Calculated properties

* Ir-In-Ga compound IrInGa (#189): r2SCAN C_abs/V of a small sphere in water (400–700 nm) 18 μm²/μm³, C_abs/V of a small sphere in water (700–1350 nm) 3.6 μm²/μm³
* Pt-Cu-Zn compound Pt4CuZn (#123): r2SCAN C_abs/V of a small sphere in water (400–700 nm) 17 μm²/μm³, C_abs/V of a small sphere in water (700–1350 nm) 3.6 μm²/μm³
* La-Y-Zn-Al compound LaYZnAl (#216): r2SCAN C_abs/V of a small sphere in water (400–700 nm) 14 μm²/μm³, C_abs/V of a small sphere in water (700–1350 nm) 4.0 μm²/μm³
* Ba-In-Ga compound Ba3In2Ga3 (#194): r2SCAN C_abs/V of a small sphere in water (400–700 nm) 14 μm²/μm³, C_abs/V of a small sphere in water (700–1350 nm) 4.6 μm²/μm³
* Zr4O (Pm-3m): r2SCAN C_abs/V of a small sphere in water (400–700 nm) 14 μm²/μm³, C_abs/V of a small sphere in water (700–1350 nm) 4.4 μm²/μm³
* Fe-Pd-Ag-Au compound FePdAgAu (#99): r2SCAN C_abs/V of a small sphere in water (400–700 nm) 18 μm²/μm³, C_abs/V of a small sphere in water (700–1350 nm) 4.3 μm²/μm³
* W-Mo compound WMo5 (#65): r2SCAN C_abs/V of a small sphere in water (400–700 nm) 9.0 μm²/μm³, C_abs/V of a small sphere in water (700–1350 nm) 4.7 μm²/μm³
* barium palladium silicide BaPd2Si (#166): r2SCAN C_abs/V of a small sphere in water (400–700 nm) 31 μm²/μm³, C_abs/V of a small sphere in water (700–1350 nm) 4.7 μm²/μm³
* MgIrPdGa (Pmmm): r2SCAN C_abs/V of a small sphere in water (400–700 nm) 21 μm²/μm³, C_abs/V of a small sphere in water (700–1350 nm) 5.7 μm²/μm³
* calcium platinum germanide Ca2PtGe2 (#127): r2SCAN C_abs/V of a small sphere in water (400–700 nm) 11 μm²/μm³, C_abs/V of a small sphere in water (700–1350 nm) 4.0 μm²/μm³
* vanadium aluminum germanide V6AlGe (#200): r2SCAN C_abs/V of a small sphere in water (400–700 nm) 11 μm²/μm³, C_abs/V of a small sphere in water (700–1350 nm) 3.7 μm²/μm³
* Sr-Mg-Au compound SrMg5Au3 (#63): r2SCAN C_abs/V of a small sphere in water (400–700 nm) 22 μm²/μm³, C_abs/V of a small sphere in water (700–1350 nm) 3.5 μm²/μm³